DFT results

crystal  space group  system  functional  strain-induced change in total energy [meV per atom]  tension-positive uniaxial stress [GPa]
monoclinic ordered Sn$_{0.25}$Ge$_{0.75}$Se  Pm  ε_[010] = +0.75%, uniaxial  rev-vdW-DF2  0.208  0.370